Compound  Symmetry  System  Theory  Calculated band-gap energy [eV]
Al$_{2}$GaIn$_{2}$BAs$_{6}$  #1  P1 order with 55% unlike pairs  PBE0  1.4
intermetallic NiAuIn  #74  -  MS-B86bl  0.0
BiLa$_{6}$SbSe$_{6}$  #8  -  optPBE-vdW  0.9
intermetallic Pd$_{2}$AlSn  #14  -2.4% uniaxial strain along [001], other dimensions held  DFT-HSE06  0.0